DFT results

With PET-OMAD-S (machine-learned potential), we obtain for the (11-20) face of InSTi2 (space group R3m) (6.7 Å film) a surface energy per unit area of 1.3 J/m2. Calculations on Ag3Ba2GeIn3Li (space group P-4m2) with r²SCAN yield a ρ_calc of 6.466 g/cm3, an avg. NN distance rNN of 2.956 Å, a cell parameter a of 4.845 Å, a length of lattice vector c of 11.18 Å, an In–neighbour distance averaged over the 4 closest atoms of 2.785 Å and a Ge–neighbour distance averaged over the 4 closest atoms of 2.805 Å.